Relaxed structures from a DFT study of Sb on As's site at the Ga core of the 30° Shockley partial in GaAs (F-43m)

They can include metastable forms and reference structures, such as a clean host or a free molecule. Learned potentials proposed many of the starting structures, and made any amorphous part.

The defect in the perfect supercell (As287Ga288Sb), relaxed in r2SCAN:
576
Lattice="20.8284 -19.6372 0 20.8284 19.6372 0 0 0 16.0337" pbc="T T T"
As 20.831 -17.18 0
Ga 23.144 -16.363 0.001
As 16.2 -13.907 0
As 23.142 -13.909 0
Ga 18.514 -13.09 0
Ga 25.456 -13.092 0
As 11.571 -10.636 0
As 18.513 -10.636 0
As 25.454 -10.637 0.001
Ga 13.885 -9.818 0
Ga 20.828 -9.818 0
Ga 27.768 -9.82 0.001
As 13.885 -7.364 0
As 20.827 -7.364 0
As 27.769 -7.365 0
Ga 9.257 -6.545 0
Ga 16.199 -6.546 0
Ga 23.141 -6.546 0
Ga 30.085 -6.548 0.004
As 9.258 -4.091 0
As 16.198 -4.092 0
As 23.138 -4.091 -0.001
As 30.049 -4.09 0.02
As 37.066 -4.091 0.018
Ga 4.632 -3.272 0
Ga 11.571 -3.273 0
Ga 18.512 -3.274 0
Ga 25.451 -3.272 -0.001
As 4.63 -0.818 0
As 11.571 -0.819 0
As 18.514 -0.82 0
As 25.455 -0.818 0
As 32.387 -0.785 0.02
As 39.349 -0.816 0
Ga 0.005 0.002 0.001
Ga 6.944 -0.001 0
Ga 13.886 -0.001 0
Ga 20.827 0 -0.001
Ga 27.768 0.002 0.002
Ga 34.716 0.002 0.003
As 6.943 2.453 0
As 13.886 2.453 0
As 20.828 2.454 0
As 27.77 2.457 0
As 34.714 2.457 0
Ga 9.257 3.27 0
Ga 16.201 3.269 0
Ga 23.142 3.273 -0.001
Ga 30.083 3.278 -0.001
Ga 37.029 3.277 0.001
As 9.256 5.723 0
As 16.201 5.722 0
As 23.142 5.727 -0.001
As 30.084 5.732 -0.001
Ga 11.571 6.54 0.001
Ga 18.515 6.544 0
Ga 25.456 6.547 -0.001
Ga 32.399 6.547 -0.001
As 11.571 8.993 0
As 18.515 8.998 0
As 25.457 9.001 -0.001
Ga 13.894 9.791 0.014
Ga 20.829 9.818 -0.001
Ga 27.77 9.821 0
As 13.897 12.237 0.018
As 20.83 12.273 0
As 27.771 12.275 0
Ga 23.144 13.092 0
As 23.147 15.546 0
Ga 18.543 16.365 0.014
Ga 32.335 -3.227 0.105
Ga 19.672 -16.363 2.004
As 19.671 -13.909 2.004
As 26.614 -13.91 2.004
Ga 15.042 -13.089 2.005
Ga 21.985 -13.092 2.004
As 15.042 -10.635 2.004
As 21.984 -10.637 2.004
As 28.928 -10.638 2.004
Ga 10.414 -9.817 2.004
Ga 17.356 -9.818 2.004
Ga 24.297 -9.82 2.005
As 10.414 -7.363 2.004
As 17.356 -7.364 2.004
As 24.296 -7.365 2.004
As 31.241 -7.367 2.006
Ga 12.728 -6.545 2.004
Ga 19.67 -6.546 2.004
Ga 26.61 -6.547 2.005
Ga 33.553 -6.549 2.004
As 5.788 -4.09 2.004
As 12.728 -4.091 2.003
As 19.669 -4.092 2.003
As 26.593 -4.092 2.012
As 33.556 -4.091 2.036
Ga 8.102 -3.273 2.004
Ga 15.042 -3.274 2.003
Ga 21.982 -3.273 2.003
Ga 28.9 -3.272 2.018
Ga 35.873 -3.269 2.004
As 1.161 -0.817 2.005
As 8.101 -0.819 2.004
As 15.043 -0.819 2.004
As 21.984 -0.818 2.004
As 28.923 -0.815 2.008
As 35.873 -0.816 2.006
Ga 3.474 0.001 2.005
Ga 10.415 -0.001 2.004
Ga 17.357 -0.002 2.004
Ga 24.297 0 2.004
Ga 31.232 0.026 2.018
Ga 38.189 0.001 2.003
As 3.473 2.455 2.005
As 10.415 2.453 2.005
As 17.358 2.452 2.004
As 24.299 2.455 2.004
As 31.236 2.475 2.012
As 38.186 2.456 2.004
Ga 5.787 3.273 2.004
Ga 12.729 3.269 2.005
Ga 19.671 3.272 2.004
Ga 26.612 3.275 2.004
Ga 33.556 3.277 2.005
As 12.729 5.723 2.005
As 19.672 5.726 2.004
As 26.613 5.729 2.004
As 33.556 5.731 2.004
Ga 8.1 6.544 2.004
Ga 15.047 6.532 2.009
Ga 21.986 6.546 2.003
Ga 28.927 6.549 2.003
As 15.051 8.982 2.014
As 21.986 9 2.004
As 28.928 9.003 2.003
Ga 10.414 9.814 2.003
Ga 17.36 9.816 2.005
Ga 24.3 9.819 2.004
As 17.36 12.271 2.005
As 24.301 12.273 2.004
Ga 19.675 13.09 2.005
Ga 26.615 13.093 2.004
As 19.69 15.545 2.014
Ga 21.999 16.365 2.009
As 20.829 -17.182 4.008
Ga 23.143 -16.364 4.008
As 16.199 -13.909 4.008
As 23.142 -13.91 4.008
Ga 18.513 -13.091 4.008
Ga 25.457 -13.092 4.008
As 11.571 -10.635 4.008
As 18.513 -10.637 4.008
As 25.456 -10.637 4.008
Ga 13.885 -9.817 4.008
Ga 20.827 -9.819 4.008
Ga 27.77 -9.819 4.008
As 13.885 -7.363 4.008
As 20.826 -7.365 4.008
As 27.769 -7.364 4.008
Ga 9.258 -6.545 4.008
Ga 16.199 -6.546 4.008
Ga 23.139 -6.546 4.008
Ga 30.083 -6.544 4.01
As 9.259 -4.091 4.008
As 16.198 -4.092 4.008
As 23.132 -4.092 4.011
As 30.08 -4.089 4.01
As 37.031 -4.091 4.008
Ga 4.635 -3.272 4.01
Ga 11.572 -3.273 4.008
Ga 18.511 -3.274 4.007
Ga 25.443 -3.272 4.014
Ga 32.397 -3.271 4.025
As 4.631 -0.818 4.009
As 11.572 -0.819 4.008
As 18.513 -0.82 4.007
As 25.452 -0.817 4.01
As 32.396 -0.814 4.01
As 39.344 -0.818 4.008
Ga 0.002 0 4.008
Ga 6.945 0 4.008
Ga 13.886 -0.002 4.008
Ga 20.826 -0.001 4.008
Ga 27.766 0.004 4.01
Ga 34.711 0.002 4.01
As 6.944 2.455 4.008
As 13.887 2.452 4.009
As 20.828 2.454 4.008
As 27.768 2.458 4.01
As 34.713 2.456 4.008
Ga 9.258 3.272 4.008
Ga 16.202 3.266 4.01
Ga 23.141 3.273 4.007
Ga 30.079 3.286 4.014
Ga 37.028 3.273 4.008
As 9.258 5.727 4.008
As 16.204 5.719 4.012
As 23.143 5.728 4.007
As 30.082 5.737 4.011
Ga 11.572 6.544 4.008
Ga 18.516 6.544 4.009
Ga 25.456 6.547 4.008
Ga 32.399 6.549 4.008
As 11.572 8.998 4.008
As 18.517 8.998 4.009
As 25.457 9.001 4.008
Ga 13.887 9.815 4.009
Ga 20.831 9.817 4.009
Ga 27.77 9.822 4.007
As 13.887 12.27 4.008
As 20.831 12.271 4.009
As 27.771 12.275 4.008
Ga 16.201 13.091 4.008
Ga 23.145 13.091 4.009
As 23.151 15.546 4.012
Ga 18.518 16.364 4.009
Ga 19.671 -16.364 6.012
As 19.671 -13.91 6.012
As 26.614 -13.91 6.012
Ga 15.042 -13.091 6.012
Ga 21.985 -13.092 6.012
As 15.041 -10.636 6.012
As 21.984 -10.637 6.012
As 28.928 -10.637 6.012
Ga 10.414 -9.816 6.012
Ga 17.355 -9.819 6.012
Ga 24.299 -9.819 6.012
As 10.414 -7.362 6.012
As 17.355 -7.365 6.012
As 24.297 -7.364 6.012
As 31.242 -7.364 6.012
Ga 12.728 -6.545 6.012
Ga 19.669 -6.547 6.012
Ga 26.611 -6.545 6.012
Ga 33.558 -6.549 6.012
As 5.792 -4.091 6.012
As 12.728 -4.091 6.012
As 19.664 -4.093 6.012
As 26.607 -4.091 6.012
As 33.56 -4.093 6.012
Ga 8.104 -3.272 6.012
Ga 15.042 -3.274 6.012
Ga 21.975 -3.273 6.012
Ga 28.922 -3.272 6.012
Ga 35.874 -3.273 6.012
As 1.159 -0.818 6.012
As 8.102 -0.818 6.012
As 15.043 -0.82 6.012
As 21.982 -0.818 6.012
As 28.925 -0.816 6.012
As 35.871 -0.818 6.012
Ga 3.473 0 6.012
Ga 10.416 0 6.012
Ga 17.358 -0.004 6.012
Ga 24.295 0.002 6.012
Ga 31.239 0.005 6.012
Ga 38.186 0 6.012
As 17.359 2.448 6.012
As 3.472 2.455 6.012
As 10.415 2.454 6.012
As 24.297 2.456 6.012
As 31.239 2.46 6.012
As 38.185 2.455 6.012
Ga 5.786 3.273 6.012
Ga 12.73 3.271 6.012
Ga 19.672 3.271 6.012
Ga 26.61 3.276 6.012
Ga 33.555 3.275 6.012
As 12.73 5.726 6.012
As 19.673 5.725 6.012
As 26.612 5.731 6.012
As 33.556 5.729 6.012
Ga 8.1 6.545 6.012
Ga 15.044 6.542 6.012
Ga 21.987 6.545 6.012
Ga 28.924 6.555 6.012
As 15.045 8.997 6.012
As 21.988 8.999 6.012
As 28.926 9.007 6.012
Ga 10.414 9.818 6.012
Ga 17.358 9.817 6.012
Ga 24.301 9.819 6.012
As 17.358 12.272 6.012
As 24.302 12.273 6.012
Ga 19.673 13.091 6.012
Ga 26.616 13.092 6.012
As 19.675 15.546 6.012
Ga 21.989 16.365 6.013
As 20.829 -17.182 8.017
Ga 23.143 -16.364 8.016
As 16.199 -13.909 8.016
As 23.142 -13.91 8.016
Ga 18.513 -13.091 8.016
Ga 25.457 -13.092 8.016
As 11.571 -10.635 8.017
As 18.513 -10.637 8.016
As 25.456 -10.637 8.017
Ga 13.885 -9.817 8.016
Ga 20.827 -9.819 8.016
Ga 27.77 -9.819 8.016
As 13.885 -7.363 8.017
As 20.826 -7.365 8.016
As 27.769 -7.364 8.016
Ga 9.258 -6.545 8.017
Ga 16.199 -6.546 8.017
Ga 23.139 -6.546 8.016
Ga 30.083 -6.544 8.015
As 9.259 -4.091 8.017
As 16.198 -4.092 8.017
As 23.132 -4.092 8.014
As 30.08 -4.089 8.014
As 37.031 -4.091 8.017
Ga 4.635 -3.272 8.015
Ga 11.572 -3.273 8.017
Ga 18.511 -3.274 8.018
Ga 25.443 -3.272 8.011
Ga 32.397 -3.271 7.998
As 4.631 -0.818 8.016
As 11.572 -0.819 8.017
As 18.513 -0.82 8.017
As 25.452 -0.817 8.015
As 32.396 -0.815 8.014
As 39.344 -0.818 8.016
Ga 0.002 0 8.016
Ga 6.945 0 8.016
Ga 13.886 -0.002 8.016
Ga 20.826 -0.001 8.017
Ga 27.766 0.004 8.014
Ga 34.711 0.002 8.015
As 6.944 2.455 8.016
As 13.887 2.452 8.016
As 20.828 2.454 8.017
As 27.768 2.458 8.015
As 34.713 2.456 8.016
Ga 9.258 3.272 8.016
Ga 16.202 3.266 8.015
Ga 23.141 3.273 8.017
Ga 30.079 3.286 8.011
Ga 37.028 3.273 8.016
As 9.258 5.727 8.017
As 16.204 5.719 8.013
As 23.143 5.728 8.017
As 30.082 5.737 8.014
Ga 11.572 6.544 8.016
Ga 18.516 6.543 8.016
Ga 25.456 6.547 8.017
Ga 32.399 6.549 8.016
As 11.572 8.998 8.016
As 18.517 8.998 8.015
As 25.457 9.001 8.017
Ga 13.887 9.815 8.015
Ga 20.831 9.817 8.015
Ga 27.77 9.822 8.018
As 13.887 12.27 8.017
As 20.831 12.271 8.015
As 27.771 12.275 8.017
Ga 16.201 13.091 8.016
Ga 23.145 13.091 8.016
As 23.151 15.546 8.013
Ga 18.518 16.364 8.015
Ga 19.672 -16.363 10.021
As 19.671 -13.909 10.021
As 26.614 -13.91 10.021
Ga 15.042 -13.089 10.02
Ga 21.985 -13.092 10.02
As 15.042 -10.635 10.021
As 21.984 -10.637 10.02
As 28.928 -10.638 10.021
Ga 10.414 -9.817 10.021
Ga 17.356 -9.818 10.021
Ga 24.297 -9.82 10.02
As 10.414 -7.363 10.021
As 17.356 -7.364 10.021
As 24.296 -7.365 10.02
As 31.241 -7.367 10.018
Ga 12.728 -6.545 10.021
Ga 19.67 -6.546 10.021
Ga 26.61 -6.547 10.02
Ga 33.553 -6.549 10.02
As 5.788 -4.09 10.021
As 12.728 -4.091 10.021
As 19.669 -4.092 10.021
As 26.593 -4.092 10.013
As 33.556 -4.091 9.987
Ga 8.102 -3.273 10.021
Ga 15.042 -3.274 10.021
Ga 21.982 -3.273 10.021
Ga 28.9 -3.272 10.006
Ga 35.873 -3.268 10.02
As 1.161 -0.817 10.02
As 8.101 -0.819 10.021
As 15.043 -0.819 10.021
As 21.984 -0.818 10.021
As 28.923 -0.815 10.017
As 35.873 -0.816 10.018
Ga 3.474 0.001 10.02
Ga 10.415 -0.001 10.021
Ga 17.357 -0.002 10.021
Ga 24.297 0 10.02
Ga 31.232 0.026 10.006
Ga 38.189 0.001 10.021
As 3.473 2.455 10.02
As 10.414 2.453 10.02
As 17.358 2.452 10.021
As 24.299 2.455 10.021
As 31.236 2.475 10.013
As 38.186 2.456 10.021
Ga 5.787 3.273 10.02
Ga 12.729 3.269 10.02
Ga 19.671 3.272 10.021
Ga 26.612 3.275 10.02
Ga 33.556 3.277 10.02
As 12.729 5.723 10.02
As 19.672 5.726 10.021
As 26.613 5.729 10.021
As 33.556 5.731 10.02
Ga 8.1 6.544 10.021
Ga 15.047 6.532 10.016
Ga 21.986 6.546 10.021
Ga 28.927 6.549 10.021
As 15.051 8.983 10.01
As 21.986 9 10.021
As 28.928 9.003 10.021
Ga 10.414 9.814 10.021
Ga 17.36 9.816 10.019
Ga 24.3 9.819 10.021
As 17.359 12.271 10.02
As 24.301 12.274 10.021
Ga 19.675 13.09 10.019
Ga 26.615 13.093 10.021
As 19.69 15.545 10.01
Ga 21.999 16.365 10.016
Ga 32.335 -3.227 11.918
As 20.831 -17.18 12.024
Ga 23.144 -16.363 12.024
As 16.2 -13.907 12.024
As 23.142 -13.909 12.025
Ga 18.514 -13.09 12.024
Ga 25.456 -13.092 12.024
As 11.571 -10.636 12.025
As 18.513 -10.636 12.025
As 25.454 -10.637 12.024
Ga 13.885 -9.818 12.025
Ga 20.828 -9.818 12.025
Ga 27.768 -9.82 12.024
As 13.885 -7.364 12.025
As 20.827 -7.364 12.025
As 27.769 -7.365 12.024
Ga 9.257 -6.545 12.025
Ga 16.199 -6.546 12.025
Ga 23.141 -6.546 12.025
Ga 30.085 -6.548 12.021
As 9.258 -4.091 12.025
As 16.198 -4.092 12.025
As 23.138 -4.091 12.025
As 30.049 -4.09 12.004
As 37.066 -4.091 12.006
Ga 4.632 -3.272 12.025
Ga 11.571 -3.273 12.025
Ga 18.512 -3.274 12.025
Ga 25.451 -3.272 12.025
As 4.63 -0.818 12.025
As 11.571 -0.819 12.025
As 18.514 -0.82 12.025
As 25.455 -0.818 12.024
As 32.386 -0.785 12.004
As 39.349 -0.816 12.024
Ga 0.005 0.002 12.024
Ga 6.944 -0.001 12.025
Ga 13.886 -0.001 12.025
Ga 20.827 0 12.025
Ga 27.768 0.002 12.022
Ga 34.716 0.001 12.021
As 6.943 2.453 12.025
As 13.886 2.453 12.025
As 20.828 2.454 12.025
As 27.77 2.457 12.025
As 34.714 2.457 12.024
Ga 9.257 3.27 12.024
Ga 16.201 3.269 12.025
Ga 23.142 3.273 12.025
Ga 30.083 3.278 12.025
Ga 37.029 3.277 12.024
As 9.256 5.723 12.025
As 16.201 5.722 12.024
As 23.142 5.727 12.025
As 30.084 5.732 12.025
Ga 11.571 6.54 12.024
Ga 18.514 6.544 12.025
Ga 25.456 6.547 12.025
Ga 32.399 6.547 12.025
As 11.571 8.993 12.024
As 18.515 8.998 12.025
As 25.457 9.001 12.025
Ga 13.894 9.791 12.011
Ga 20.829 9.818 12.025
Ga 27.77 9.821 12.025
As 13.897 12.237 12.006
As 20.83 12.273 12.025
As 27.771 12.275 12.025
Ga 16.204 13.088 12.027
Ga 23.144 13.092 12.025
As 23.147 15.546 12.024
Ga 18.543 16.365 12.011
Ga 19.68 -16.354 14.029
As 19.675 -13.902 14.029
As 26.609 -13.916 14.029
Ga 15.042 -13.09 14.029
Ga 21.988 -13.087 14.029
As 28.914 -10.653 14.029
As 15.042 -10.636 14.029
As 21.986 -10.634 14.029
Ga 10.414 -9.817 14.029
Ga 17.356 -9.818 14.029
Ga 24.3 -9.817 14.029
As 10.414 -7.363 14.029
As 17.356 -7.364 14.029
As 24.299 -7.363 14.029
As 31.22 -7.399 14.029
Ga 33.556 -6.681 14.029
Ga 12.728 -6.545 14.029
Ga 19.67 -6.546 14.029
Ga 26.613 -6.545 14.029
As 5.788 -4.09 14.029
As 12.728 -4.091 14.029
As 19.669 -4.092 14.029
As 26.611 -4.09 14.029
Sb 33.558 -4.092 14.029
Ga 8.101 -3.273 14.029
Ga 15.042 -3.274 14.029
Ga 21.982 -3.273 14.029
Ga 28.924 -3.268 14.029
Ga 35.999 -3.228 14.029
As 1.159 -0.818 14.029
As 8.101 -0.819 14.029
As 15.042 -0.819 14.029
As 21.984 -0.819 14.029
As 28.924 -0.815 14.029
As 35.897 -0.785 14.029
Ga 3.472 -0.001 14.029
Ga 10.414 -0.001 14.029
Ga 17.357 -0.002 14.029
Ga 24.298 0 14.029
Ga 31.237 0.003 14.029
Ga 38.205 0.025 14.029
As 3.47 2.453 14.029
As 10.414 2.453 14.029
As 17.358 2.452 14.029
As 24.299 2.455 14.029
As 31.241 2.458 14.029
As 38.196 2.473 14.029
Ga 5.784 3.268 14.029
Ga 12.729 3.27 14.029
Ga 19.671 3.272 14.029
Ga 26.613 3.274 14.029
Ga 33.556 3.274 14.029
As 12.729 5.724 14.029
As 19.672 5.726 14.029
As 26.613 5.729 14.029
As 33.556 5.729 14.029
Ga 8.093 6.533 14.029
Ga 15.044 6.539 14.029
Ga 21.985 6.545 14.029
Ga 28.927 6.549 14.029
As 15.044 8.992 14.029
As 21.986 9 14.029
As 28.927 9.003 14.029
Ga 10.397 9.792 14.029
Ga 17.357 9.814 14.029
Ga 24.3 9.819 14.029
As 17.361 12.27 14.029
As 24.3 12.274 14.029
Ga 19.675 13.092 14.029
Ga 26.614 13.093 14.029
As 19.679 15.547 14.029
Ga 21.991 16.364 14.029
Ga 16.204 13.088 16.031
